DFT results

Crystal; Space group; Case; experiment; Functional; Remark; Work function [eV]
corundum-type titanium sesquioxide(0001) surface; R-3c; film 4.6 angstroms in thickness; Ti2O3 (R-3c): work function 3.9 eV (single crystal, (10-12) face, UHV cleaved); DFT (PBEsol); -; 3.34
CrAs; Pnma; (100) surface, 11.2 Å film; -; DFT-LDA; doubtful: the cells may differ in a second way, such as a distortion that only some of them made, so their differences needn't come from the stated change; 5.09
TaSiC2; P3m1; (11-20) surface, 9.6 Å film; -; DFT (PBE); -; 3.81
intermetallic Y2In(11-20) surface; P63/mmc; film 8.0 angstroms in thickness; -; vdW-DF-C09; -; 3.15
TiPdSi2; P21/m; (001) surface, 13.7 Å film; -; DFT (PBEsol); -; 4.95
intermetallic LaY(11-20) surface; P-6m2; film 8.9 angstroms in thickness; -; DFT-LDA; -; 3.09
L12 TaCo3(111) surface; -; film 10.4 angstroms in thickness; -; MS2; -; 5.06
Te; -; (10-11) film, about 10 Å thick; -; r2SCAN meta-GGA; -; 4.43
C54 TiSi2; Fddd; (001) surface, 10.7 Å film; TiSi2 (Fddd): work function 3.95 eV; RPBE; -; 3.56
PbSiC2; R3m; (11-20) surface, 8.5 Å film; -; DFT (PBEsol); -; 4.58
intermetallic MnCoSn(11-20) surface; P63/mmc; film 8.6 angstroms in thickness; -; DFT (PBEsol); -; 4.61
intermetallic Be2GaTi3(10-10) surface; P-3m1; film 3.7 angstroms in thickness; -; DFT (PBE); -; 3.59
orthorhombic platinum monogermanide(100) surface; -; film 5.7 angstroms in thickness; -; DFT (PBEsol); -; 4.98
Ni2GeSi; Pmn21; (100) surface, 6.8 Å film; -; DFT-LDA; -; 4.70
SnSi2; I4/mmm; (100) surface, 8.3 Å film; -; DFT (PBEsol); -; 4.53
Zr3CN2(001) surface; Immm; film 9.9 angstroms in thickness; -; DFT-LDA; -; 2.55
ordered Ta2Se0.5S0.5; -; phosphorus incorporated on the sulfur sublattice in a sheet, 1 out of 4; -; PW91; doubtful; 3.75
Nb2WCN2(11-20) surface; P3m1; film 7.4 angstroms in thickness; -; DFT (PBE); -; 4.20
cubic strontium disilicide(001) surface; -; film 8.1 angstroms in thickness; -; HSE06+D3(BJ)-ATM; -; 3.57
orthorhombic PtSi; Pnma; (100) surface, 5.6 Å film; PtSi (Pnma): work function 5.4 eV (approximate mid-value of reported values); DFT (PBE); -; 5.09
PtGe4 (platinum germanide); P4/nbm; (101) slab, film 7.6 angstroms in thickness; -; rev-vdW-DF2; -; 4.49
hcp technetium(10-10) surface; -; film 9.4 angstroms in thickness; Tc (P63/mmc): work function 4.88 eV (polycrystal); vdW-DF; -; 4.12
intermetallic CoPt; -; (11-20)-oriented slab, ≈8-Å-thick layer, film plane {110} in the underlying cubic frame; -; r2SCAN meta-GGA; -; 4.77
ZrPtSi2 (zirconium platinum silicide); Pmc21; (010) slab, film 13.8 angstroms in thickness; -; revPBE; -; 2.28
HfSSe; -; neutral selenium vacancy defect in a sheet, supercell of 36 atoms; -; AM05; -; 4.80
MgMnGe (magnesium manganese germanide); P4/nmm; (001) slab, film 19.3 angstroms in thickness; -; PBE+D2; -; 3.54
3R graphite (carbon); -; two-dimensional crystal, 2-layer stack; C (graphene): work function 4.5 eV (monolayer, neutral graphene); vdW-DF-C09; doubtful; 4.54
WMoSi4; Cmmm; (010) surface, 3.9 Å film; -; DFT (PBE); -; 4.49
orthorhombic ruthenium diboride(100) surface; -; film 7.1 angstroms in thickness; -; DFT-LDA; -; 5.18
ordered CdS0.6Se0.4(11-20) surface; R-3m; film 5.9 angstroms in thickness; -; r²SCAN+D4; -; 5.03
FeNiB2 (iron nickel boride); Amm2; (010) slab, film 4.4 angstroms in thickness; -; DFT (PBE); -; 4.70
Hf3S5Se; -; arsenic incorporated on the sulfur sublattice (site 1 of 2) in a sheet, with 5% arsenic; -; r2SCAN meta-GGA; doubtful; 6.35